Simulation summary

Compound & Case & Theory & Remark & Nuclear quadrupole coupling constant C_Q of ⁷¹Ga [MHz] & Electric field gradient asymmetry parameter \\
\hline
low-density amorphous InGaZnO4 (5.53 g/cm³) & Ga atom (bonded to 4 O; 3.38 Å from the defect) at interstitial H (charge +1; as a hydroxyl; nearest metals Ga at 2.3 Å, Ga at 2.3 Å, Zn at 2.5 Å, In at 2.9 Å and In at 3.0 Å) & DFT (r2SCAN) & such values missed their lab check; a learned potential made the glass; includes a lasting rearrangement of the glass & 37.8 & 0.52 \\